Computed values

HfMo (Fd-3m, #227) | optB88-vdW | volume: 18.1 Å³/atom